Simulation summary

| Formula | System | Method | Remark | IP of the P+ surface [eV] | Ionization potential (IP) of the negative polar face [eV] | χ (P⁺ surface) [eV] | Electron affinity of the negative polar surface [eV] | Calculated VBM–CBM gap (counting any surface states) [eV] |
|---|---|---|---|---|---|---|---|---|
| a free-standing (011) film of 8 cation layers cut from polar orthorhombic (Pca21) HfO2 | polar axis c, at +1.5% biaxial strain, bare | HSE06 on r2SCAN+rVV10 geometries | not checked against measurements; it may have no barrier to the lower form; only metastable; the k-mesh can miss a band edge | 5.29 | 7.12 | 1.61 | 3.44 | 3.7 |
| a free-standing (011) film of 8 cation layers cut from polar orthorhombic (Pca21) Hf0.5Zr0.5O2 | polar axis c, Hf and Zr in alternate planes, with 3 × (O replaced by 2 F) on each face per 37 Å² cell | r2SCAN+rVV10 | not checked against measurements; the k-mesh can miss a band edge | 8.54 | 9.74 | 4.64 | 5.84 | 3.9 |
| vacuum-separated ZrO$_{2}$ (001) slab containing 6 cation planes and constructed from the non-centrosymmetric orthorhombic structure (space group Pca2_1) | polar axis ∥ c, HF coverage of 2 per 27 Å² cell on each face, face signs from as-cut P | HSE06 on r2SCAN+rVV10 geometries | not checked against measurements; the film left that phase as it relaxed, and what it became depends on the search; sensitive to the arrangement of H; the k-mesh can miss a band edge | 7.44 | 7.45 | 1.78 | 1.78 | 5.7 |